DFT results

Task: estimate the HSE06 result for As on Si's site next to S on Si's site in diamond cubic Si (Fd-3m) (charge 0, spin 1/2, about Cs symmetry, nucleus: Si with 4 Si at 2.35 to 2.37 Å, 3.75 Å from the atom with the most spin, mean of 2 alike) (remark: the cell is far too small for this state; the isotropic part lacks core polarization).
Answer: ²⁹Si isotropic hyperfine coupling constant -18.4 MHz and anisotropic HF interaction constant b for ²⁹Si (defined by A∥ = a + 2b) -0.87 MHz

Q: What does PBEsol on HSE06 geometries give for Pd$_\text{Si}$ in 4H-CSi (4H polytype, charge -1, spin 3/2, on the hexagonal site of Si, about C3v symmetry, nucleus: Si with 4 C at 1.87 to 1.89 Å, 6.18 Å from the atom with the most spin, mean of 3 alike) (remark: the isotropic part lacks core polarization)?
A: The ²⁹Si isotropic hyperfine coupling constant is -2.54 MHz and the anisotropic HF interaction constant b for ²⁹Si (defined by A∥ = a + 2b) is -0.21 MHz.

Q: What does PBEsol on HSE06 geometries give for Hf$_\text{Si}$-Hf$_\text{Si}$ in β-N$_{4}$Si$_{3}$ (charge -1, spin 1/2, about C1 symmetry, nucleus: Si with 4 N at 1.68 to 1.75 Å, 3.0 Å from the atom with the most spin) (remark: the isotropic part lacks core polarization)?
A: The ²⁹Si isotropic hyperfine coupling constant is -6.18 MHz and the anisotropic HF interaction constant b for ²⁹Si (defined by A∥ = a + 2b) is -3.38 MHz.

Q: What does r²SCAN on HSE06 geometries give for Mn$_\text{Si}$ in sinoite (N$_{2}$OSi$_{2}$) (charge 0, spin 3/2, about C1 symmetry, nucleus: Si with 1 O at 1.62 Å and 3 N at 1.70 to 1.73 Å, 3.02 Å from the atom with the most spin) (remark: the isotropic part lacks core polarization)?
A: The ²⁹Si isotropic hyperfine coupling constant is -7.47 MHz and the anisotropic HF interaction constant b for ²⁹Si (defined by A∥ = a + 2b) is -0.76 MHz.

Task: estimate the PBEsol on HSE06 geometries result for S$_\text{Ge}$-Si$_\text{Ge}$ in Ge (at the measured lattice, charge +1, spin 1/2, about Cs symmetry, nucleus: Si with 1 S at 2.26 Å and 3 Ge at 2.39 to 2.43 Å, part of the defect, 4.2 Å from the atom with the most spin) (remark: the isotropic part lacks core polarization).
Answer: ²⁹Si isotropic hyperfine coupling constant -6.54 MHz and anisotropic HF interaction constant b for ²⁹Si (defined by A∥ = a + 2b) -3.55 MHz

Task: estimate the PBEsol on HSE06 geometries result for Co$_\text{Si}$ in zinc-blende Si$_{0.5}$Ge$_{0.5}$ (an ordered alloy, charge -1, spin 1, about Cs symmetry, nucleus: Si with 4 Ge at 2.39 to 2.41 Å, 3.96 Å from the atom with the most spin) (remark: the isotropic part lacks core polarization).
Answer: ²⁹Si isotropic hyperfine coupling constant -8.91 MHz and anisotropic HF interaction constant b for ²⁹Si (defined by A∥ = a + 2b) -1.39 MHz

Q: What does HSE06 give for Ir$_\text{Si}$ in alpha-quartz O$_{2}$Si (charge -1, spin 1, about C2 symmetry, nucleus: Si with 4 O at 1.60 to 1.63 Å, 3.03 Å from the atom with the most spin, mean of 2 alike) (remark: the isotropic part lacks core polarization)?
A: The ²⁹Si isotropic hyperfine coupling constant is 0.05 MHz and the anisotropic HF interaction constant b for ²⁹Si (defined by A∥ = a + 2b) is -0.82 MHz.

Task: estimate the r²SCAN on HSE06 geometries result for B on Si's site next to interstitial H in HfSiO4 (I41/amd) (charge -1, spin 1/2, about C1 symmetry, nucleus: Si with 4 O at 1.65 to 1.69 Å, 2.49 Å from the atom with the most spin) (remark: this charge is never the stable one; the isotropic part lacks core polarization).
Answer: ²⁹Si isotropic hyperfine coupling constant -106 MHz and anisotropic HF interaction constant b for ²⁹Si (defined by A∥ = a + 2b) -15.3 MHz

Task: estimate the HSE06 result for Si$_\text{B}$-V$_\text{N}$ in cubic BN (charge -1, spin 1/2, about C1 symmetry, nucleus: Si with 3 N at 1.89 to 1.97 Å and 3 B at 2.00 to 2.14 Å, part of the defect, 2.14 Å from the atom with the most spin) (remark: the isotropic part lacks core polarization).
Answer: ²⁹Si isotropic hyperfine coupling constant 43.7 MHz and anisotropic HF interaction constant b for ²⁹Si (defined by A∥ = a + 2b) -30.5 MHz